Ta(110) on ThO2(110) (fluorite structure) | r2SCAN+rVV10 | vertical distance across the interface 2.33 angstrom